{"formula": "Si(100)-(2×1):H,NH₂ with one of each on every dimer and all NH₂ along the same edge of the row", "case": "F atom (bonded to Si; 1.6 Å above the adsorbate-free surface's top heavy atom) of intact adsorbed SiF4, 0.85 nm⁻² coverage", "xc": "r2SCAN on r2SCAN+rVV10 geometries", "net Bader charge of the fluorine atom in the ground state [e]": -0.84, "final-state partial charge on F from Bader analysis, including the charge of the core hole [e]": -0.01, "increase in the adsorbate's Bader electron population with the core hole (an overestimate of the charge transfer)": 0.10}